Calculated properties

| formula | symmetry | system | method | remark | result |
|---|---|---|---|---|---|
| cadmium zinc telluride CdZn₂Te₃ | No. 20 | Hg on the Zn site (site 2 of 2), 1 in 8 | evGW0@r²SCAN | - | theoretical widest gap near the Fermi level 1.740 eV; theoretical gap between filled and empty levels 1.740 eV |
| niobium chromium ruthenium nitride Nb₂CrRuN₂ | No. 99 | - | r2SCAN meta-GGA | - | density of states within about 0.4 eV of the Fermi level 0.671 states/eV per atom |
| Ti-Ni-Al compound TiNi₂Al₅ | No. 139 | (100) facet, 9.8 Å film | r2SCAN meta-GGA | - | surface energy 1.91 J/m² |
| ordered Ta₀.₅Nb₀.₅WMo₂ | No. 10 | - | DFT (PBEsol) | - | formation energy -0.08 eV per atom |
| Zr-Pd compound Zr₃Pd₅ | No. 123 | neutral Pd vacancy (site 1 of 3), 32-atom cell | HSE06 hybrid DFT | - | density of states within about 0.4 eV of the Fermi level 0.438 states/eV per atom |
| PbHgSSe | No. 10 | - | HSE06 hybrid DFT | - | volume 35.7 Å³ per atom |
| indium sulfide In₅S₇ | No. 12 | (110) facet, 7.2 Å film | r2SCAN meta-GGA | - | electron affinity 4.98 eV |
| titanium zirconium molybdenum selenide Ti₂ZrMoSe₈ | No. 12 | - | r²SCAN+rVV10 | - | formation energy -1.14 eV per atom |
| Ag6Zn6Sn | C2/m | neutral Sn-on-Zn antisite (site 2 of 2), 26-atom cell, from the pure elements | HSE06 hybrid DFT | doubtful: it includes the strain energy of another functional's geometry | formation energy 1.00 eV |
| ordered In₀.₅Ga₀.₅Se | No. 25 | two-dimensional (2D) nanosheet, 2 layers | r²SCAN+D3(BJ) | - | ionization potential 5.80 eV |
| Sr2Pt4Zn3Ga | P-4m2 | neutral Pt-on-Zn antisite (5-fold site), 30-atom cell, from the pure elements | PET-MAD-S 1.6 (machine-learned potential) | - | formation energy 0.80 eV |
| Ta-Au compound TaAu₄ | No. 139 | Nb on the Ta site, 1 in 5 | r2SCAN meta-GGA | - | density of states within about 0.4 eV of the Fermi level 0.434 states/eV per atom |
| Y-Pd compound Y₃Pd₂ | No. 127 | (100) facet, 15.4 Å film | optB88-vdW | - | work function 3.56 eV |
| Cs₂Se (cesium selenide) | - | slab model of the (010) surface, about 10 Å thick | DFT (PBEsol) | - | lattice constant a 5.430 Å; lattice constant b 5.937 Å; mean distance to the nearest neighbour 3.472 Å; height between the outermost atoms 7.403 Å |
| Ta-W compound Ta₅W₃ | No. 123 | neutral antisite W on the Ta sublattice (site 2 of 3), 32-atom cell, Ta-rich | r2SCAN meta-GGA | - | formation energy 0.10 eV |
| Y-Ru-Co-Ga compound YRuCo₂Ga₄ | No. 166 | Zn on the Ga site (13-fold site), 1 in 16 | r²SCAN+SOC | - | density of states within about 0.4 eV of the Fermi level 0.568 states/eV per atom |